Relaxed structures from a DFT study of the Pt vacancy at the top of the slip by 1/6[11-2] on (111) in Pt (Fm-3m)

They can include metastable forms and reference structures, such as a clean host or a free molecule. Learned potentials proposed many of the starting structures, and made any amorphous part.

A guest at one site (Pt119), relaxed in r2SCAN with the slip held:
119
Lattice="8.3613 -4.8274 0 0 9.6548 0 -0.1672 1.5126 22.8473" pbc="T T T"
Pt 5.572 -1.609 1.092
Pt 1.396 0.806 1.107
Pt 4.179 0.805 1.108
Pt 6.966 0.806 1.094
Pt -0.001 3.219 1.103
Pt 2.787 3.216 1.112
Pt 5.575 3.219 1.104
Pt 1.393 5.631 1.095
Pt 4.18 5.631 1.095
Pt 6.969 5.633 1.093
Pt 0.002 8.046 1.092
Pt 2.787 8.044 1.098
Pt 4.178 -0.803 3.385
Pt 6.968 -0.804 3.371
Pt 0.005 1.61 3.385
Pt 2.788 1.609 3.414
Pt 5.569 1.61 3.388
Pt 1.394 4.019 3.389
Pt 4.179 4.018 3.39
Pt 6.967 4.024 3.372
Pt 0 6.438 3.372
Pt 2.787 6.436 3.371
Pt 5.574 6.436 3.371
Pt 1.397 8.854 3.383
Pt 6.966 -2.411 5.65
Pt 2.788 0.003 5.698
Pt 5.571 0.001 5.653
Pt 1.397 2.414 5.7
Pt 4.178 2.412 5.705
Pt 6.969 2.418 5.653
Pt -0.005 4.828 5.653
Pt 2.787 4.824 5.656
Pt 5.578 4.827 5.654
Pt 1.395 7.238 5.65
Pt 4.179 7.236 5.652
Pt 0.004 9.657 5.65
Pt 5.548 -1.597 7.922
Pt 6.943 0.823 7.923
Pt -0.015 3.227 7.932
Pt 5.59 3.229 7.938
Pt 1.39 5.602 7.924
Pt 4.184 5.602 7.925
Pt 6.991 5.648 7.921
Pt 2.786 8.026 7.93
Pt 0.025 8.058 7.92
Pt 1.431 0.824 7.995
Pt 4.146 0.826 8.002
Pt 2.789 3.177 8.003
Pt 6.961 -0.798 10.203
Pt 4.136 -0.745 10.209
Pt 0.065 1.616 10.207
Pt 5.509 1.613 10.221
Pt 1.422 3.954 10.213
Pt 4.15 3.962 10.223
Pt 6.978 4.029 10.205
Pt 0.004 6.434 10.2
Pt 2.788 6.426 10.205
Pt 5.573 6.442 10.2
Pt 1.434 8.903 10.205
Pt 5.379 -1.701 12.525
Pt 8.186 -1.713 12.524
Pt 1.251 0.721 12.485
Pt 4.009 0.731 12.463
Pt 6.789 0.709 12.533
Pt 2.637 3.106 12.467
Pt 5.422 3.13 12.533
Pt 8.207 3.123 12.529
Pt 1.215 5.509 12.528
Pt 4.009 5.525 12.535
Pt 6.807 5.546 12.529
Pt 2.611 7.946 12.523
Pt 8.202 -3.313 14.823
Pt 4.008 -0.898 14.821
Pt 6.797 -0.902 14.826
Pt 2.625 1.514 14.784
Pt 5.402 1.514 14.826
Pt 8.192 1.512 14.834
Pt 1.228 3.919 14.825
Pt 4.012 3.922 14.828
Pt 6.804 3.929 14.832
Pt 2.616 6.337 14.829
Pt 5.406 6.34 14.834
Pt 1.23 8.759 14.822
Pt 6.802 -2.511 17.103
Pt 2.621 -0.092 17.09
Pt 5.406 -0.098 17.099
Pt 8.193 -0.097 17.106
Pt 1.23 2.317 17.093
Pt 4.01 2.315 17.095
Pt 6.799 2.317 17.107
Pt 2.619 4.732 17.106
Pt 5.407 4.73 17.109
Pt 8.196 4.731 17.099
Pt 1.226 7.145 17.104
Pt 4.013 7.144 17.104
Pt 5.408 -1.706 19.379
Pt 8.196 -1.706 19.383
Pt 1.229 0.709 19.375
Pt 4.011 0.709 19.375
Pt 6.798 0.708 19.38
Pt 2.619 3.121 19.382
Pt 5.404 3.122 19.384
Pt 8.194 3.122 19.379
Pt 1.226 5.535 19.386
Pt 4.013 5.535 19.386
Pt 6.803 5.536 19.381
Pt 2.62 7.948 19.378
Pt 8.196 -3.315 21.66
Pt 4.013 -0.901 21.657
Pt 6.801 -0.9 21.661
Pt 2.62 1.513 21.667
Pt 5.405 1.513 21.661
Pt 8.194 1.512 21.662
Pt 1.227 3.926 21.672
Pt 4.013 3.927 21.672
Pt 6.8 3.927 21.662
Pt 2.62 6.339 21.666
Pt 5.407 6.339 21.662
Pt 1.226 8.754 21.657

A guest at one site (Pt119), relaxed in r2SCAN with the slip held:
119
Lattice="8.3613 -4.8274 0 0 9.6548 0 -0.1672 1.5126 22.8473" pbc="T T T"
Pt 5.577 -1.61 1.097
Pt 1.394 0.804 1.132
Pt 4.177 0.805 1.109
Pt 6.968 0.805 1.099
Pt 0.002 3.214 1.11
Pt 2.785 3.214 1.11
Pt 5.571 3.217 1.097
Pt 1.393 5.633 1.099
Pt 4.18 5.633 1.099
Pt 6.972 5.633 1.11
Pt 0.002 8.049 1.109
Pt 2.785 8.049 1.108
Pt 4.182 -0.805 3.379
Pt 6.964 -0.803 3.383
Pt 0.002 1.608 3.422
Pt 2.786 1.608 3.423
Pt 5.576 1.612 3.382
Pt 1.393 4.022 3.382
Pt 4.184 4.024 3.383
Pt 6.967 4.023 3.38
Pt 0 6.433 3.383
Pt 2.786 6.433 3.383
Pt 5.572 6.439 3.383
Pt 1.394 8.852 3.422
Pt 6.952 -2.404 5.662
Pt 2.747 0.023 5.722
Pt 5.544 0.021 5.66
Pt 1.393 2.366 5.724
Pt 4.197 2.424 5.663
Pt 7 2.43 5.659
Pt -0.004 4.792 5.661
Pt 2.79 4.791 5.662
Pt 5.604 4.847 5.66
Pt 1.394 7.222 5.662
Pt 4.149 7.255 5.659
Pt 0.041 9.679 5.721
Pt 5.569 -1.606 7.906
Pt 4.111 0.807 7.914
Pt 6.966 0.805 7.902
Pt 0.03 3.161 7.914
Pt 2.756 3.158 7.916
Pt 5.58 3.222 7.907
Pt 1.394 5.626 7.906
Pt 4.182 5.631 7.902
Pt 7.036 5.635 7.913
Pt 0.036 8.103 7.912
Pt 2.752 8.1 7.912
Pt 0.029 1.588 10.138
Pt 2.769 1.599 10.146
Pt 1.39 8.888 10.137
Pt 4.186 -0.81 10.191
Pt 6.99 -0.819 10.187
Pt 5.56 1.593 10.186
Pt 1.392 4.029 10.192
Pt 4.159 4.019 10.188
Pt 6.961 4.018 10.194
Pt 5.591 6.421 10.186
Pt -0.004 6.459 10.186
Pt 2.785 6.464 10.186
Pt 5.406 -1.702 12.525
Pt 8.196 -1.705 12.529
Pt 1.221 0.704 12.494
Pt 4.009 0.712 12.522
Pt 6.802 0.709 12.528
Pt 2.62 3.116 12.524
Pt 5.41 3.123 12.525
Pt 8.196 3.12 12.533
Pt 1.229 5.533 12.526
Pt 4.014 5.535 12.528
Pt 6.799 5.538 12.533
Pt 2.621 7.95 12.527
Pt 8.199 -3.318 14.83
Pt 4.017 -0.901 14.834
Pt 6.806 -0.904 14.833
Pt 2.615 1.51 14.827
Pt 5.402 1.51 14.83
Pt 8.194 1.515 14.834
Pt 1.227 3.93 14.838
Pt 4.008 3.924 14.832
Pt 6.796 3.925 14.836
Pt 2.62 6.345 14.832
Pt 5.41 6.339 14.833
Pt 1.227 8.759 14.828
Pt 6.802 -2.51 17.111
Pt 2.619 -0.096 17.106
Pt 5.407 -0.097 17.106
Pt 8.194 -0.096 17.112
Pt 1.226 2.319 17.11
Pt 4.012 2.317 17.109
Pt 6.799 2.316 17.106
Pt 2.62 4.732 17.11
Pt 5.407 4.73 17.108
Pt 8.195 4.731 17.108
Pt 1.226 7.144 17.107
Pt 4.015 7.144 17.106
Pt 5.407 -1.705 19.386
Pt 8.194 -1.706 19.395
Pt 1.227 0.708 19.391
Pt 4.012 0.709 19.385
Pt 6.8 0.707 19.384
Pt 2.62 3.122 19.394
Pt 5.407 3.122 19.385
Pt 8.195 3.122 19.384
Pt 1.227 5.535 19.388
Pt 4.014 5.536 19.384
Pt 6.802 5.536 19.387
Pt 2.619 7.95 19.383
Pt 8.195 -3.314 21.677
Pt 4.012 -0.901 21.664
Pt 6.8 -0.9 21.672
Pt 2.619 1.513 21.676
Pt 5.406 1.514 21.664
Pt 8.193 1.511 21.665
Pt 1.226 3.924 21.677
Pt 4.014 3.928 21.671
Pt 6.802 3.927 21.665
Pt 2.62 6.339 21.665
Pt 5.408 6.341 21.666
Pt 1.226 8.752 21.671

A guest at one site (Pt119), relaxed in r2SCAN with the slip held:
119
Lattice="8.3613 -4.8274 0 0 9.6548 0 -0.1672 1.5126 22.8473" pbc="T T T"
Pt 5.573 -1.607 1.108
Pt 1.393 0.806 1.142
Pt 4.184 0.804 1.102
Pt 6.966 0.806 1.107
Pt 0.003 3.216 1.143
Pt 2.785 3.217 1.143
Pt 5.575 3.22 1.108
Pt 1.394 5.634 1.106
Pt 4.182 5.633 1.108
Pt 6.965 5.631 1.103
Pt 0 8.043 1.107
Pt 2.787 8.044 1.107
Pt 4.152 -0.792 3.388
Pt 6.954 -0.796 3.388
Pt 0.038 1.631 3.442
Pt 2.749 1.631 3.441
Pt 5.548 1.626 3.389
Pt 1.394 3.977 3.445
Pt 4.195 4.032 3.389
Pt 6.996 4.036 3.39
Pt -0.003 6.406 3.391
Pt 2.79 6.406 3.391
Pt 5.6 6.454 3.39
Pt 1.393 8.834 3.388
Pt 7.039 -2.414 5.641
Pt 5.575 -0.001 5.643
Pt 2.753 0.061 5.639
Pt 4.11 2.413 5.64
Pt 6.966 2.413 5.644
Pt 0.036 4.767 5.642
Pt 2.752 4.769 5.642
Pt 5.574 4.827 5.644
Pt 1.393 7.242 5.643
Pt 4.182 7.241 5.644
Pt 0.034 9.714 5.64
Pt 1.394 0.853 7.829
Pt 0.043 3.195 7.832
Pt 2.746 3.195 7.832
Pt 5.602 -1.628 7.891
Pt 4.194 0.796 7.89
Pt 6.997 0.791 7.891
Pt 5.546 3.199 7.892
Pt 1.393 5.648 7.892
Pt 4.15 5.618 7.893
Pt 6.954 5.624 7.891
Pt -0.003 8.078 7.891
Pt 2.79 8.078 7.89
Pt 4.175 -0.806 10.195
Pt 6.958 -0.799 10.2
Pt 0.004 1.612 10.156
Pt 2.783 1.612 10.156
Pt 5.573 1.611 10.196
Pt 1.394 4.019 10.159
Pt 4.192 4.029 10.201
Pt 6.974 4.023 10.195
Pt -0.002 6.432 10.198
Pt 2.787 6.433 10.197
Pt 5.577 6.44 10.196
Pt 1.393 8.84 10.197
Pt 5.405 -1.703 12.539
Pt 8.196 -1.708 12.523
Pt 1.227 0.71 12.521
Pt 4.011 0.712 12.528
Pt 6.798 0.707 12.542
Pt 2.62 3.12 12.518
Pt 5.408 3.125 12.54
Pt 8.195 3.12 12.539
Pt 1.227 5.529 12.534
Pt 4.014 5.535 12.543
Pt 6.804 5.538 12.533
Pt 2.617 7.948 12.54
Pt 8.197 -3.314 14.837
Pt 4.015 -0.901 14.84
Pt 6.806 -0.903 14.842
Pt 2.618 1.513 14.835
Pt 5.406 1.512 14.84
Pt 8.194 1.512 14.845
Pt 1.227 3.926 14.839
Pt 4.008 3.925 14.841
Pt 6.798 3.927 14.84
Pt 2.619 6.341 14.844
Pt 5.408 6.34 14.842
Pt 1.226 8.756 14.838
Pt 6.802 -2.51 17.115
Pt 2.619 -0.096 17.111
Pt 5.408 -0.097 17.113
Pt 8.195 -0.096 17.123
Pt 1.227 2.318 17.117
Pt 4.012 2.317 17.113
Pt 6.799 2.317 17.115
Pt 2.619 4.731 17.122
Pt 5.406 4.731 17.114
Pt 8.194 4.731 17.112
Pt 1.226 7.144 17.116
Pt 4.014 7.144 17.115
Pt 5.408 -1.704 19.391
Pt 8.195 -1.705 19.4
Pt 1.226 0.707 19.394
Pt 4.011 0.708 19.388
Pt 6.798 0.709 19.397
Pt 2.619 3.122 19.399
Pt 5.406 3.123 19.39
Pt 8.194 3.121 19.39
Pt 1.226 5.534 19.401
Pt 4.016 5.536 19.397
Pt 6.803 5.535 19.389
Pt 2.62 7.948 19.39
Pt 8.197 -3.312 21.678
Pt 4.013 -0.901 21.671
Pt 6.804 -0.9 21.679
Pt 2.617 1.516 21.677
Pt 5.408 1.512 21.668
Pt 8.195 1.509 21.679
Pt 1.226 3.926 21.698
Pt 4.01 3.927 21.679
Pt 6.801 3.926 21.671
Pt 2.618 6.336 21.679
Pt 5.407 6.339 21.669
Pt 1.226 8.754 21.668

A guest at one site (Pt119), relaxed in r2SCAN with the slip held:
119
Lattice="8.3613 -4.8274 0 0 9.6548 0 -0.1672 1.5126 22.8473" pbc="T T T"
Pt 5.547 -1.597 1.113
Pt 8.349 -1.602 1.112
Pt 6.943 0.821 1.112
Pt 5.587 3.226 1.112
Pt 1.391 5.602 1.114
Pt 4.183 5.602 1.114
Pt 6.993 5.649 1.113
Pt 2.787 8.03 1.112
Pt 0.027 8.058 1.113
Pt 1.432 0.827 1.166
Pt 4.143 0.827 1.166
Pt 2.787 3.174 1.168
Pt 6.969 -0.805 3.369
Pt 4.147 -0.746 3.367
Pt 0.072 1.608 3.368
Pt 5.502 1.608 3.367
Pt 1.429 3.964 3.369
Pt 4.145 3.964 3.369
Pt 6.966 4.023 3.369
Pt -0.002 6.437 3.37
Pt 2.787 6.438 3.37
Pt 5.576 6.437 3.37
Pt 1.427 8.909 3.367
Pt 6.996 -2.431 5.621
Pt 2.787 0.046 5.563
Pt 5.589 -0.008 5.621
Pt 1.433 2.39 5.565
Pt 4.14 2.39 5.565
Pt 6.939 2.396 5.621
Pt 0.029 4.814 5.622
Pt 2.787 4.844 5.622
Pt 5.545 4.814 5.622
Pt 1.39 7.273 5.621
Pt 4.184 7.273 5.621
Pt -0.014 9.646 5.621
Pt 5.577 -1.609 7.895
Pt 1.397 0.806 7.861
Pt 4.179 0.806 7.861
Pt 6.969 0.802 7.895
Pt 0.001 3.218 7.9
Pt 2.788 3.216 7.862
Pt 5.573 3.219 7.899
Pt 1.395 5.634 7.896
Pt 4.179 5.635 7.896
Pt 6.966 5.63 7.895
Pt -0.003 8.045 7.894
Pt 2.786 8.046 7.898
Pt 4.178 -0.801 10.194
Pt 6.966 -0.802 10.204
Pt 0.002 1.608 10.196
Pt 2.786 1.608 10.178
Pt 5.571 1.61 10.195
Pt 1.395 4.019 10.197
Pt 4.18 4.02 10.197
Pt 6.969 4.023 10.204
Pt 0.001 6.435 10.199
Pt 2.789 6.435 10.204
Pt 5.575 6.437 10.199
Pt 1.393 8.852 10.195
Pt 5.41 -1.705 12.54
Pt 8.196 -1.707 12.545
Pt 1.227 0.708 12.538
Pt 4.013 0.709 12.536
Pt 6.802 0.707 12.54
Pt 2.62 3.121 12.539
Pt 5.404 3.121 12.544
Pt 8.192 3.122 12.54
Pt 1.227 5.536 12.545
Pt 4.012 5.537 12.543
Pt 6.799 5.535 12.541
Pt 2.62 7.95 12.543
Pt 8.196 -3.316 14.847
Pt 4.013 -0.9 14.844
Pt 6.802 -0.901 14.846
Pt 2.62 1.512 14.85
Pt 5.405 1.512 14.846
Pt 8.193 1.513 14.844
Pt 6.798 3.926 14.846
Pt 2.62 6.34 14.849
Pt 5.407 6.34 14.844
Pt 1.227 8.755 14.844
Pt 1.228 3.926 14.854
Pt 4.012 3.926 14.853
Pt 6.801 -2.51 17.119
Pt 2.62 -0.097 17.123
Pt 5.405 -0.097 17.117
Pt 8.193 -0.096 17.124
Pt 1.227 2.318 17.128
Pt 4.013 2.318 17.128
Pt 6.8 2.318 17.118
Pt 2.62 4.729 17.128
Pt 5.409 4.732 17.124
Pt 8.196 4.731 17.117
Pt 1.226 7.144 17.118
Pt 4.014 7.143 17.118
Pt 5.406 -1.706 19.395
Pt 8.197 -1.705 19.404
Pt 1.229 0.712 19.402
Pt 4.011 0.712 19.402
Pt 6.801 0.707 19.392
Pt 2.62 3.122 19.422
Pt 5.404 3.123 19.403
Pt 8.195 3.121 19.395
Pt 1.227 5.532 19.403
Pt 4.012 5.531 19.403
Pt 6.8 5.534 19.393
Pt 2.62 7.95 19.393
Pt 8.192 -3.316 21.674
Pt 4.013 -0.903 21.677
Pt 6.8 -0.899 21.678
Pt 2.62 1.514 21.712
Pt 5.41 1.511 21.673
Pt 8.193 1.514 21.678
Pt 1.23 3.924 21.712
Pt 4.01 3.924 21.712
Pt 6.801 3.928 21.678
Pt 2.62 6.342 21.675
Pt 5.408 6.341 21.678
Pt 1.226 8.752 21.677

A guest at one site (Pt119), relaxed in r2SCAN with the slip held:
119
Lattice="8.3613 -4.8274 0 0 9.6548 0 -0.1672 1.5126 22.8473" pbc="T T T"
Pt 5.575 -1.609 1.093
Pt 4.111 0.804 1.092
Pt 6.967 0.804 1.093
Pt 0.035 3.159 1.094
Pt 2.752 3.159 1.094
Pt 5.574 3.218 1.093
Pt 1.393 5.633 1.093
Pt 4.181 5.632 1.093
Pt 7.037 5.631 1.093
Pt 0.034 8.105 1.092
Pt 2.753 8.105 1.092
Pt 4.194 -0.812 3.349
Pt 6.996 -0.817 3.349
Pt 0.039 1.586 3.293
Pt 2.748 1.586 3.292
Pt 5.548 1.592 3.348
Pt 1.394 4.039 3.349
Pt 4.153 4.01 3.349
Pt 6.954 4.014 3.349
Pt 5.6 6.419 3.349
Pt -0.003 6.467 3.348
Pt 2.791 6.468 3.348
Pt 1.393 8.894 3.292
Pt 6.968 -2.413 5.63
Pt 2.784 0.002 5.591
Pt 5.575 -0.002 5.627
Pt 1.394 2.411 5.592
Pt 4.181 2.414 5.63
Pt 6.964 2.413 5.626
Pt 0.001 4.83 5.627
Pt 2.787 4.83 5.627
Pt 5.573 4.826 5.627
Pt 1.394 7.239 5.629
Pt 4.184 7.241 5.626
Pt 0.003 9.656 5.591
Pt 5.573 -1.609 7.905
Pt 1.394 0.805 7.877
Pt 4.175 0.803 7.893
Pt 6.967 0.804 7.902
Pt 0.003 3.215 7.896
Pt 2.784 3.215 7.896
Pt 5.575 3.219 7.904
Pt 1.393 5.631 7.904
Pt 4.181 5.632 7.902
Pt 6.973 5.631 7.894
Pt 0.002 8.05 7.894
Pt 2.786 8.049 7.893
Pt 4.181 -0.805 10.2
Pt 6.968 -0.805 10.209
Pt 0 1.609 10.201
Pt 2.787 1.611 10.2
Pt 5.575 1.608 10.205
Pt 1.394 4.025 10.204
Pt 4.181 4.023 10.208
Pt 6.966 4.021 10.201
Pt 0 6.436 10.206
Pt 2.787 6.437 10.206
Pt 5.574 6.436 10.206
Pt 1.393 8.852 10.198
Pt 5.407 -1.705 12.547
Pt 1.226 0.707 12.549
Pt 4.013 0.709 12.543
Pt 6.801 0.708 12.549
Pt 5.407 3.123 12.547
Pt 8.195 3.123 12.543
Pt 1.226 5.534 12.549
Pt 4.013 5.536 12.549
Pt 6.801 5.536 12.545
Pt 2.619 7.95 12.543
Pt 8.195 -1.707 12.553
Pt 2.619 3.12 12.551
Pt 4.013 -0.901 14.849
Pt 5.405 1.514 14.849
Pt 6.801 3.927 14.849
Pt 2.621 6.34 14.85
Pt 8.196 -3.315 14.859
Pt 6.801 -0.901 14.856
Pt 2.618 1.512 14.858
Pt 8.193 1.512 14.85
Pt 1.226 3.924 14.86
Pt 4.013 3.927 14.855
Pt 5.409 6.341 14.85
Pt 1.226 8.752 14.854
Pt 6.804 -2.51 17.132
Pt 2.617 -0.093 17.13
Pt 5.408 -0.098 17.12
Pt 8.195 -0.1 17.132
Pt 4.01 2.318 17.131
Pt 6.801 2.317 17.123
Pt 2.619 4.727 17.131
Pt 5.406 4.73 17.121
Pt 8.197 4.734 17.131
Pt 1.226 7.146 17.121
Pt 4.013 7.144 17.123
Pt 1.226 2.318 17.15
Pt 5.406 -1.704 19.402
Pt 8.197 -1.707 19.438
Pt 1.226 0.711 19.437
Pt 4.015 0.707 19.398
Pt 6.798 0.709 19.402
Pt 2.617 3.12 19.437
Pt 5.408 3.123 19.402
Pt 8.194 3.119 19.402
Pt 1.226 5.538 19.399
Pt 4.016 5.536 19.402
Pt 6.799 5.534 19.399
Pt 2.62 7.947 19.402
Pt 3.987 -0.888 21.683
Pt 6.788 -0.893 21.683
Pt -0.129 1.534 21.739
Pt 2.582 1.534 21.738
Pt 5.382 1.53 21.682
Pt 8.191 1.482 21.684
Pt 1.226 3.881 21.739
Pt 4.026 3.935 21.683
Pt 6.827 3.939 21.683
Pt 2.623 6.31 21.684
Pt 5.432 6.358 21.683
Pt 1.226 8.738 21.682
